First-principles data

Crystal & Symmetry & Functional & Result \\
\hline
Rh$_{2}$AgZn$_{3}$ & Cmmm & DFT-r2SCAN & interband part of Im ε(ω) at a photon energy of 0.5 eV 21; interband part of Im ε(ω) at a photon energy of 0.75 eV 30; interband part of Im ε(ω) at a photon energy of 1 eV 31; interband part of Im ε(ω) at a photon energy of 1.25 eV 31; interband part of Im ε(ω) at a photon energy of 1.5 eV 26; interband part of Im ε(ω) at a photon energy of 2 eV 18 \\
SrIr4Ga6 & P-6m2 & DFT-r2SCAN & interband part of Im ε(ω) at a photon energy of 3 eV 12; interband part of Im ε(ω) at a photon energy of 5 eV 7.6 \\
Sc$_{6}$MgIn$_{5}$ & Immm & DFT-r2SCAN & interband part of Im ε(ω) at a photon energy of 3 eV 12; interband part of Im ε(ω) at a photon energy of 5 eV 11 \\
BaSrZnGe & F-43m & DFT-r2SCAN & interband part of Im ε(ω) at a photon energy of 0.5 eV 105; interband part of Im ε(ω) at a photon energy of 0.75 eV 54; interband part of Im ε(ω) at a photon energy of 1 eV 26; interband part of Im ε(ω) at a photon energy of 1.25 eV 39; interband part of Im ε(ω) at a photon energy of 1.5 eV 19; interband part of Im ε(ω) at a photon energy of 2 eV 17 \\
Cu6TiMoSe8 & P-42m & DFT-r2SCAN & interband part of Im ε(ω) at a photon energy of 0.5 eV 1.9; interband part of Im ε(ω) at a photon energy of 0.75 eV 3.0; interband part of Im ε(ω) at a photon energy of 1 eV 6.2; interband part of Im ε(ω) at a photon energy of 1.25 eV 8.5; interband part of Im ε(ω) at a photon energy of 1.5 eV 4.4; interband part of Im ε(ω) at a photon energy of 2 eV 4.0 \\
Ca$_{2}$Pt$_{4}$SnGe$_{3}$ & P-4m2 & DFT-r2SCAN & interband part of Im ε(ω) at a photon energy of 0.5 eV 53; interband part of Im ε(ω) at a photon energy of 0.75 eV 45; interband part of Im ε(ω) at a photon energy of 1 eV 38; interband part of Im ε(ω) at a photon energy of 1.25 eV 27; interband part of Im ε(ω) at a photon energy of 1.5 eV 24; interband part of Im ε(ω) at a photon energy of 2 eV 12 \\
ZrRuIr$_{2}$ & P4/mmm & DFT-r2SCAN & interband part of Im ε(ω) at a photon energy of 3 eV 19; interband part of Im ε(ω) at a photon energy of 5 eV 13 \\
La2Ge3 & Immm & DFT-r2SCAN & interband part of Im ε(ω) at a photon energy of 3 eV 14; interband part of Im ε(ω) at a photon energy of 5 eV 8.8 \\
Pd$_{3}$In$_{2}$Sb & Cmcm & DFT-r2SCAN & interband part of Im ε(ω) at a photon energy of 3 eV 9.4; interband part of Im ε(ω) at a photon energy of 5 eV 6.1 \\
Ag$_{2}$SbAsTe$_{4}$ & P2/m & r²SCAN+rVV10 & interband part of Im ε(ω) at a photon energy of 0.5 eV 14; interband part of Im ε(ω) at a photon energy of 0.75 eV 8.7; interband part of Im ε(ω) at a photon energy of 1 eV 23; interband part of Im ε(ω) at a photon energy of 1.25 eV 47; interband part of Im ε(ω) at a photon energy of 1.5 eV 55; interband part of Im ε(ω) at a photon energy of 2 eV 71 \\
WMoTeSe2S & P3m1 & r²SCAN+rVV10 & interband part of Im ε(ω) at a photon energy of 0.5 eV 0.02; interband part of Im ε(ω) at a photon energy of 0.75 eV 0.08; interband part of Im ε(ω) at a photon energy of 1 eV 0.29; interband part of Im ε(ω) at a photon energy of 1.25 eV 1.6; interband part of Im ε(ω) at a photon energy of 1.5 eV 4.0; interband part of Im ε(ω) at a photon energy of 2 eV 8.5 \\
LiRh$_{2}$Be$_{2}$ & P4/mbm & DFT-r2SCAN & interband part of Im ε(ω) at a photon energy of 3 eV 14; interband part of Im ε(ω) at a photon energy of 5 eV 5.3 \\